Calculated properties

formula & symmetry & case & method & remark & specific surface energy [J m-2] \\
\hline
CuRhTi & I4mm, #107 & (110) surface, film 6.7 angstroms in thickness & PET-OMat-S (machine-learned potential) & - & 1.69 \\
BiMgO$_3$ & R$\bar{3}$, #148 & (11$\bar{2}$0) surface, film 8.4 angstroms in thickness & MS0 & doubtful: it includes the strain energy of another functional's geometry & 0.88 \\